formula, symmetry, system, theory, remark, G_ball/W [G₀/nm], specific ballistic conductance Gb/A [×10¹⁵ S/m²], ballistic conductance per unit area normalised by its bulk value, conductivity relative to bulk at the same constant relaxation time, ratio of majority-spin to total ballistic conductance [%]
ruthenium, P6_3/mmc, "unsupported 1.41-nm-thick nanosheet with (10-10) faces, made, 12 atomic planes, top and bottom Ru-terminated and truncated 0.78 Å above the next plane, [0001] transport at 300 K", RPBE on rescaled r2SCAN geometries, not checked against measurements; functionals differ widely on its moments, 19.5, 1.06, 0.643, 0.367, 55